[DFT-r2SCAN] CrB-type YSi (Cmcm): density = 4.47 g/cm³, formation energy ΔE_cp relative to the most competing phases = -77 meV/atom, cohesive energy = 5.30 eV atom⁻¹, electronic DOS g(E_F) = 0.47 per eV per atom; vs experimental value: density 4.53 g/cm³ (X-ray)
[DFT-r2SCAN] MoFe31Pd32 (I4/mmm): density = 9.88 g/cm³, formation energy ΔE_cp relative to the most competing phases = 19 meV/atom, cohesive energy = 4.50 eV atom⁻¹, electronic DOS g(E_F) = 0.60 per eV per atom
[DFT-r2SCAN] CeTi4N6 (Cmcm): density = 5.91 g/cm³, formation energy ΔE_cp relative to the most competing phases = -3 meV/atom, cohesive energy = 6.47 eV atom⁻¹, electronic DOS g(E_F) = 0.33 per eV per atom
[DFT-r2SCAN] Pd3CdPbS2 (R-3m): density = 8.41 g/cm³, formation energy ΔE_cp relative to the most competing phases = 42 meV/atom, cohesive energy = 3.63 eV atom⁻¹, electronic DOS g(E_F) = 0.24 per eV per atom
[r2SCAN+rVV10] K4HfSe4 (P4_2/nmc): density = 3.53 g/cm³, formation energy ΔE_cp relative to the most competing phases = 6 meV/atom, cohesive energy = 3.85 eV atom⁻¹
[r2SCAN+rVV10] Bi5Al3Br12 (R-3c): density = 5.17 g/cm³, formation energy ΔE_cp relative to the most competing phases = 14 meV/atom, cohesive energy = 2.99 eV atom⁻¹
[DFT-r2SCAN] GdZnGe (P6_3/mmc): density = 7.94 g/cm³, formation energy ΔE_cp relative to the most competing phases = -68 meV/atom, cohesive energy = 3.87 eV atom⁻¹, electronic DOS g(E_F) = 0.18 per eV per atom
[PBE0] BiZr15O32 (P1): density = 6.10 g/cm³